transition-state theory on r2SCAN+rVV10 gives the reaction [C5H7O2]* + RuO4 → [C5H7O2]O2RuO2* at a full inhibitor layer of acetylacetone (enol) (bound by Hacac + NH2* → C5H7O2* + NH3; 3.4 per nm²), less one molecule per cell, on amorphous Si3N4 with surface densities of 4.3 NH2 and 4.3 NH per nm² (lateral cell area 1.16 nm², under 10 Pa of gas) (remark: not checked against measurements; an unconfirmed saddle; its edge-sharing tetrahedra may be unusually reactive; one patch of a glass that a learned potential made; the product can fall back, so it assumes a further step that takes 1 s; the slab has a lower form; with estimated vibrations) a log10 of the net rate per site in s⁻¹, ignoring competing reactions (150 °C) of 2.8, a log10 of the net rate per site in s⁻¹, ignoring competing reactions (250 °C) of 2.3 and a log10 of the net rate per site in s⁻¹, ignoring competing reactions (350 °C) of 1.2.
ωB97M-V//ωB97X-D3(BJ) predicts that the gas-phase dissociation Mo(CO)2(PMe3)⁺ → Mo(CO)(PMe3) + CO⁺ (remark: not checked against measurements) has a dissociation energy at 0 K of 10.24 eV.
CCSD(T)//PBE0-D3(BJ) gives the gas-phase reaction HfCp(NMe2)3 + HF → HfF(NMe2)3 + CpH (remark: not checked against measurements) a reaction enthalpy at 298 K of -38.1 kJ/mol.
r2SCAN+rVV10//rev-vdW-DF2 predicts that the loss of SiCl3 from adsorbed cyclo[C(CH2CH3)(SiCl3)CHCHCHCH] to give EtCp(ads) and SiCl3(ads) on CsCl-type RuSi(110) with a terminating layer of Ru and Si (remark: not checked against measurements) has a reaction energy (each species adsorbed separately) of -1.55 eV.
DFT (r2SCAN) gives the Zr(Al)-H(i) associate in corundum (Al2O3) (in the q = 0 charge state) (remark: such values missed their lab check) an initial-state O 1s binding-energy shift from the perfect crystal (mean over 3 atoms 1.9 Å from the defect's centre) of 0.18 eV, an initial-state O 1s binding-energy shift from the perfect crystal (mean over 3 atoms 2.7 Å from the defect's centre) of -0.06 eV, an initial-state O 1s binding-energy shift from the perfect crystal (mean over 3 atoms 2.9 Å from the defect's centre) of 0.11 eV and an initial-state O 1s binding-energy shift from the perfect crystal (mean over 3 atoms 3.1 Å from the defect's centre) of 0.16 eV.
DFT (r2SCAN) gives the Al(Ga)-O(i) associate in beta-Ga2O3 (C2/m) (charge state -2, at the Ga site coordinated by 6 O at 1.94–2.08 Å) (remark: such values missed their lab check, which had only other elements) an initial-state Ga 2p binding-energy shift from the perfect crystal (one atom 1.7 Å from the defect's centre) of -0.70 eV, an initial-state Ga 2p binding-energy shift from the perfect crystal (one atom 2.0 Å from the defect's centre) of -1.03 eV, an initial-state Ga 2p binding-energy shift from the perfect crystal (one atom 2.9 Å from the defect's centre) of -0.72 eV and an initial-state Ga 2p binding-energy shift from the perfect crystal (one atom 3.6 Å from the defect's centre) of -0.99 eV.
ωB97M-V without VV10//ωB97X-D3(BJ) gives gaseous Al(vinyl) (name: vinylaluminium) (remark: not checked against measurements) a mean static electronic polarizability of 10.1 Å³.
DFT (r2SCAN) predicts that the (11-20) 180° domain wall in wurtzite ZnS (armchair inversion domain wall, biaxial strain of -4% normal to the polar axis) (remark: not checked against measurements) has a wall energy of 246.9 mJ/m², a barrier for the whole wall to move one step of 177.5 mJ/m² and a change in polarization across the wall of 142.8 μC/cm².
rev-vdW-DF2 predicts that an ordered monolayer of the amine C12H27N (R-NH2 → RNH2*, R = dodecyl) on bare monoclinic HfO2(-111) (remark: not checked against measurements; a small difference, which magnifies errors) has a reaction energy per added molecule (on going from 2.29 to 4.58 per nm², negative if favourable) of -1.5 eV.
PBEsol ΔSCF on r2SCAN+rVV10 geometries predicts that a surface Ru atom (bonded to 6 Al and 4 Ru, and to C and O of the adsorbate; level with the adsorbate-free surface's top heavy atom) beside intact adsorbed acetone on bare RuAl(110) surface (surface coverage 1.00 nm⁻²) (remark: its lab check passed, but had no case like this; its calibration, in a metal, may not carry over) has a core-level Ru 3d5/2 binding energy (from the Fermi level, calibrated to one measured line) of 279.16 eV.
rev-vdW-DF2 predicts that Magnéli phase Ti6O11 (remark: not checked against measurements; has imaginary modes; its phonons are doubtful; open d shells are described poorly without a U) has a harmonic enthalpy of formation at 298 K (from solid Ti and O2 gas at 1 bar) of -3.172 eV/atom.
HSE06-D3(BJ)//r2SCAN+rVV10 gives a neutral Ga atom on In's site in (2×4) mixed-dimer phase of the bare InP(001) surface (2.77 nm² surface cell) (remark: r2SCAN+rVV10 missed its lab check) a segregation energy from the sixth atomic layer to the top atomic layer (negative if favourable) of 0.33 eV, a segregation energy from the sixth atomic layer to the second atomic layer (a fourfold site next to one cation) (negative if favourable) of 0.17 eV, a segregation energy from the sixth atomic layer to the second atomic layer (a fourfold site next to two cations) (negative if favourable) of 0.25 eV, a segregation energy from the sixth atomic layer to the second atomic layer (a threefold site next to one cation) (negative if favourable) of 0.21 eV and a segregation energy from the sixth atomic layer to the fourth atomic layer (negative if favourable) of -0.07 eV.
harmonic transition-state theory on optB88-vdW//rev-vdW-DF2 predicts that Al(CH3)2Cl2* → Al(CH3)2Cl* + Cl* on the Al-terminated θ-CuAl2(001) surface (remark: the same calculation in rev-vdW-DF2 missed its lab check on barriers) has a log10 of the forward rate constant in s⁻¹ (200 °C) of 10.5, a log10 of the forward rate constant in s⁻¹ (300 °C) of 10.9, a log10 of the forward rate constant in s⁻¹ (400 °C) of 11.1 and a log10 of the backward rate constant in s⁻¹ (300 °C, per site at unit coverages) of 10.4.
DFT (r2SCAN) gives the (211) facet of MgO (Fm-3m) (slab thickness 15.4 Å, stepped termination, in-plane cell 5.93 Å × 7.27 Å) (remark: may be a surface state) a depth of the highest filled level below the vacuum level of 4.48 eV.
rev-vdW-DF2//r2SCAN+rVV10 predicts that the reaction Si-H* + SiH3(NSi2H6) → Si-SiH3* + disilazane on Si(100)-(2×1) with H-Si-Si-H surface dimers (one H per dimer atom) (1.18 nm² supercell) (remark: not checked against measurements) has a reaction energy (from the separated reactants to the adsorbed products) of -0.09 eV, a reaction energy (from the separated reactants to the separated products) of 0.18 eV and a desorption energy of the gaseous product of 0.27 eV.
LAK + Boltzmann transport with a constant relaxation time gives Pt3Sb2 (Ibam) (r²SCAN meta-GGA geometry, axes labelled b, a, c from longest to shortest) (remark: the same calculation in r2SCAN missed its lab check on Hall coefficients for a constant mean free path; the mean Hall coefficient's sign depends on the scattering that is assumed) an ordinary weak-field Hall coefficient at 295 K (negative if electron-like) (field along a) of 2.65 ×10⁻¹⁰ m³/C, an ordinary weak-field Hall coefficient at 295 K (negative if electron-like) (field along b) of 2.08 ×10⁻¹⁰ m³/C, an ordinary weak-field Hall coefficient at 295 K (negative if electron-like) (field along c) of 1.25 ×10⁻¹⁰ m³/C and an ordinary weak-field Hall coefficient at 295 K (negative if electron-like) (averaged over directions) of 1.99 ×10⁻¹⁰ m³/C.
DFT (r2SCAN) predicts that ZrO2 with the monoclinic P21/c structure, Sr acceptors on 3.12% of the cation sublattice, O-site vacancies (1.56%) providing charge compensation (film constrained in plane to the (001) net of the polar phase, biaxially strained by 0%, own lowest-energy orientation, alloy modeled by one Zr31SrO63 SQS) (remark: not checked against measurements) has an energy relative to the polar Pca21 film of -31.3 meV per formula unit.
PBEsol ΔSCF on r2SCAN+rVV10 geometries gives a C atom (bonded to 2 C and S) of intact adsorbed PhSH on dried amorphous SiO2, with strained, exposed Si and 1.4 free OH per nm² (coverage 0.69 per nm²) (remark: its lab check passed, but had no case like this; one small patch, and a learned potential made the glass; the surface is metastable, as it has a lower form) a core-level C 1s binding energy (from the vacuum level of the adsorbate-free surface, calibrated to one measured line) of 291.77 eV.
RPBE predicts that interstitial N at the asymmetric 70° grain boundary (10 -6 -4 1)/(8 -6 -2 -9) in hcp Ru (site ranked 118 of 130 from the most stable by a learned potential, 0.99 solute atoms per nm²) (remark: not checked against measurements) has a segregation energy from its most stable site in bulk Ru (negative if bound) of -0.19 eV.
r2SCAN molecular dynamics gives one impact of a neutral 25 eV He atom on clean (100)-oriented tungsten surface (normal incidence, impact parameters 0.70 Å to top-layer W and 1.57 Å to W at depth 1.5 Å, slab at 0 K, depth measured from the topmost host atom, positive inward) (remark: one trajectory, not a mean) a kinetic energy of the slab (at 82.6 fs) of 0.62 eV.
hybrid DFT (HSE06) gives monoclinic Hf0.5Zr0.5O2 (P21/c) with uncompensated O vacancies on 3.12% of O sites (σ = 0, single SQS configuration, Hf16Zr16O62) (remark: not checked against measurements) a shortest edge of the pseudocubic cell of 5.133 Å, a middle edge of the pseudocubic cell of 5.187 Å and a longest edge of the pseudocubic cell of 5.298 Å.
ωB97M-V/SMD//B3LYP-D4 gives Si–N bond cleavage by aqueous H2PO4⁻ in the silicon nitride cluster model Si(OH)3-NH2 (associative pathway, 3 additional explicit waters, etchant concentration 1 mol/L) (remark: this method missed its lab check; ωB97M-V's Si-N barriers are far below those from measured etch rates) a gas-phase electronic part of the Gibbs energy barrier at 25 °C of 62.5 kJ/mol, a continuum solvation part of the Gibbs energy barrier at 25 °C of -33.4 kJ/mol, a zero-point part of the Gibbs energy barrier at 25 °C of -4.7 kJ/mol, a thermal enthalpy part of the Gibbs energy barrier at 25 °C of -0.6 kJ/mol and an entropic (-TΔS) part of the Gibbs energy barrier at 25 °C of 2.9 kJ/mol.
DFT (r2SCAN) gives 4H-SiC (space group P6₃mc) in which Al replaces 2.08% of the Si atoms (1.0×10²¹ cm⁻³) (dopants: neutral and periodic, site: hexagonal, neighbors: 4 C, lattice: undoped r2SCAN, site symmetry: 3m, SOC: off) (remark: not checked against measurements; another form is close in energy, and other methods may prefer it) a Fermi level below the valence band edge of 0.146 eV and a Fermi level below the conduction band edge of 2.745 eV.
PBE0-D3(BJ)//ωB97X-D3(BJ) gives the gas-phase dissociative electron attachment e⁻ + Nb(NtBu)(OH)2 → Nb(OH)2⁻ + NtBu (remark: not checked against measurements) a thermochemical threshold energy at 0 K of 4.73 eV.
ωB97X-D3(BJ) predicts that gaseous Zn(EtCp)⁺ (singlet, cation of: (ethylcyclopentadienyl)zinc) has a Hirshfeld charge on the Zn atom of 0.81 e and a Hirshfeld charge on the ethylcyclopentadienyl ligand of 0.19 e.
transition-state theory on HSE06-D3(BJ)//r2SCAN+rVV10 gives the reaction SiH4(g) + H* → SiH3* + H2(g) (exchange with a surface group; the molecule's Si atom gives one of its own H atoms to the leaving group, and takes the surface's) at a surface C atom on H-covered 4H-SiC(000-1) (0.98 nm² cell) (remark: not checked against measurements; a higher saddle may lie on the way; an unconfirmed saddle) a log10 of the rate of crossing the barrier in s⁻¹ (from the gas at 1 Torr, per free site, 1100 °C) of -1.1, a log10 of the rate of crossing the barrier in s⁻¹ (from the gas at 1 Torr, per free site, 1350 °C) of 0.6 and a log10 of the rate of crossing the barrier in s⁻¹ (from the gas at 1 Torr, per free site, 1600 °C) of 1.8.
r2SCAN+rVV10 predicts that 2D GeSe (monolayer, SnS prototype) (biaxially strained by -2%, polar distortion removed, polar-phase cell retained) (remark: not checked against measurements; the gap closes away from the polar form, so it's sensitive to the k-mesh) has an energy relative to the polar form of 450.55 meV per 4-atom cell.
RPBE//rev-vdW-DF2 predicts that the surface reaction SiBr2I2(ads) → SiBrI2(ads) + Br(ads) on C49-TiSi2(021) with Si termination (lattice parameters a < c < b) (remark: the path may rise further; only an estimate, as no saddle converged) has an energy of the transition state relative to the gas-phase reactant of 0.50 eV.
r2SCAN-D4/SMD//B3LYP-D4 predicts that SiF(CH3)2(OSiH3) + H2O → SiF(OH)(CH3)2 + SiH3(OH) (in water) (non-ionized species at 1 mol·L⁻¹ in pure water, solvent not modeled explicitly) (remark: checked against only a few measurements) has a Gibbs energy of reaction at 25 °C of 4.7 kJ/mol.
hybrid DFT (HSE06) gives the Ge–vacancy pair moving on the Y sublattice in cubic Y2O3 (path: the lowest for long-range travel, charge -2) (remark: not checked against measurements) a migration barrier of 2.61 eV.
LAK on r2SCAN geometries gives an O atom (bonded to 2 Ga and 2 Zn; 3.51 Å from the defect) at an O vacancy (charge +2; the missing O was bonded to 3 Ga; nearest metals Ga at 2.3 Å, Ga at 2.3 Å, Ga at 2.6 Å, Ga at 2.8 Å and Ga at 3.5 Å) in a-Ga-Zn-O (cation ratio Ga:Zn = 5:1) (remark: such values missed their lab check; a learned potential made the glass) a quadrupole coupling C_Q of ¹⁷O of 3.60 MHz.
ωB97M-V/SMD//B3LYP-D4 predicts that the first transition state in the aqueous cleavage of the B-O bond of B(OH)2-OSi(OH)3 (a cluster model of borosilicate glass) by water (helped by H2SO4) (3 further explicit waters, etchant at 1 mol/L, its parts already together, associative path; at this point: B-O forms) has a B-O Wiberg bond order (bond to the leaving group) of 0.83, an intrinsic atomic orbital charge on the central B of 0.92 e, an intrinsic atomic orbital charge on the leaving O of -0.87 e and a B-O Wiberg bond order (forming bond) of 0.26.